Crystal & Space group & Method & Result \\
\hline
Ti₂NbNi & #65 & BLYP & average DOS within approximately ±0.4 eV of the Fermi level 1.193 states/eV per atom \\
Pt₅In & #10 & DFT (PBEsol) & average DOS within approximately ±0.4 eV of the Fermi level 0.843 states/eV per atom \\
Ti₇MnGe₄ & #12 & DFT (r2SCAN) & average DOS within approximately ±0.4 eV of the Fermi level 0.694 states/eV per atom; max. Γ phonon freq. (computed cell) 370.4 cm⁻¹ \\
W2ReS5Te & Cm & rVV10 & average DOS within approximately ±0.4 eV of the Fermi level 0.350 states/eV per atom; G_VRH 26.33 GPa; polycrystalline Young's modulus (Hill) 66.64 GPa; max. Γ phonon freq. (computed cell) 384.8 cm⁻¹; isotropic Poisson ratio (VRH) 0.266 \\